adsorbed cyclo[C(CH₂CH₃)(SiI)CHCHCHCH] → adsorbed ethylcyclopentadienyl + adsorbed SiI on NiSi(010), Ni/Si-terminated, axes b < a < c by rev-vdW-DF2 (remark: this method missed its lab check) -> activation barrier from the adsorbed reactant 1.16 eV
the reaction Mo(PF3)6* → Mo(PF3)5* + PF3* on Si-terminated tetragonal MoSi2(112) precovered with 2.4 Cl per nm², 1.65 nm² cell by rev-vdW-DF2 (remark: this method missed its lab check on clean surfaces' barriers) -> activation barrier from the adsorbed reactant 1.57 eV, energy of the transition state relative to the gas-phase reactant 0.97 eV, energy of the transition state less that on the clean surface, both relative to the gas 0.14 eV
the reaction Rh(CH2CHCH2)3* → Rh(CH2CHCH2)2(CH2CHCH)* + H* on Rh(111) precovered with 5.1 H per nm², 1.57 nm² cell by optB88-vdW//rev-vdW-DF2 (remark: the same calculation in rev-vdW-DF2 missed its lab check on clean surfaces' barriers; the barrier may be far too high, as the path may not begin at the reactant's lowest pose; the barrier may be too low, as DFT didn't follow the whole path) -> activation barrier from the adsorbed reactant 1.00 eV, energy of the transition state less that on the clean surface, both relative to the gas -0.12 eV
reaction Ni(tmeda)Cl2* → Ni(CH3N(CH2)CH2CH2N(CH3)CH3)Cl2* + H* on Al/Ni-terminated NiAl(110) precovered with 21.9 Ni per nm², 1.64 nm² cell, tmeda: tetramethylethylenediamine by r2SCAN+rVV10//rev-vdW-DF2 (remark: the same calculation in rev-vdW-DF2 missed its lab check on clean surfaces' barriers; may include the slab's own magnetism; the program warned about an electronic state; an adsorbed state may be short-lived; may be bound too weakly, as this method favours another spin) -> activation barrier from the adsorbed reactant 0.85 eV
the reaction AlH2F* → AlH2* + F* on Al-terminated Ni2Al3(10-11) by rev-vdW-DF2 (remark: this method missed its lab check) -> activation barrier from the adsorbed reactant 0.40 eV, energy of the transition state relative to the gas-phase reactant -1.88 eV
the reaction Co(CH2CHCH2)(CO)3* → Co(CH2CHCH)(CO)3* + H* on Si-terminated CoSi2(111) precovered with 6.1 I per nm², 1.49 nm² cell by rev-vdW-DF2 (remark: this method missed its lab check on clean surfaces' barriers; the barrier may be far too high, as the path may not begin at the reactant's lowest pose; the layer rearranges into a higher form than its reference, and a lower one may exist; the search may have missed a lower arrangement of the layer) -> activation barrier from the adsorbed reactant 1.52 eV, energy of the transition state relative to the gas-phase reactant 1.07 eV
dissociation of adsorbed CH₃CH₂I into adsorbed C₂H₅ and I on Cl-precovered Mo(110) (8.9 Cl atoms per nm²), slab cell with a surface area of 1.12 nm² by RPBE//rev-vdW-DF2 (remark: the barrier may be too high, as the path starts above the reactants' lowest state; the saddle is mainly another motion than the bond's breaking; the reactant is unbound in this method, so this means little) -> activation barrier from the adsorbed reactant 2.66 eV
reaction Mo(CH3NCH2)(N(CH3)2)3* → Mo(N(CH3)2)3* + CH3NCH2* on Si-terminated Mo5Si3(110) by r2SCAN+rVV10//rev-vdW-DF2 (remark: the same calculation in rev-vdW-DF2 missed its lab check; further bonds break past the saddle) -> activation barrier from the adsorbed reactant 1.18 eV
Ni(CH₂CHCH₂)₂* scission to Ni(CH₂CHCH₂)(CH₂CHCH)* + H* over Ni-terminated δ-phase Ni₂Si (100) (lattice axes b < a < c) carrying 2.9 preadsorbed N(CH₃)₂ per nm², slab cell with a surface area of 1.05 nm² by optB88-vdW//rev-vdW-DF2 (remark: the same calculation in rev-vdW-DF2 missed its lab check on clean surfaces' barriers; the layer rearranges into a higher form than its reference, and a lower one may exist; an adsorbed state may be short-lived) -> activation barrier from the adsorbed reactant 0.91 eV
SiI₂OCH₃* dissociation into CH₃O* + SiI₂* on the silicon-terminated (210) surface of HfSi (b < c < a setting) by r2SCAN+rVV10//rev-vdW-DF2 (remark: the same calculation in rev-vdW-DF2 missed its lab check) -> activation barrier from the adsorbed reactant 0.78 eV
the reaction HCHO* → HCO* + H* on Ir(100) by optB88-vdW//rev-vdW-DF2 (remark: the same calculation in rev-vdW-DF2 missed its lab check) -> activation barrier from the adsorbed reactant 0.01 eV, energy of the transition state relative to the gas-phase reactant -1.36 eV
the reaction SiH3Cl* → SiH3* + Cl* on Si-terminated IrSi(011) (axes b < a < c) precovered with 4.4 PF3 per nm², 1.57 nm² cell by RPBE//rev-vdW-DF2 (remark: only an estimate, as no saddle converged; the reactant is unbound in this method, so this means little) -> activation barrier from the adsorbed reactant 1.47 eV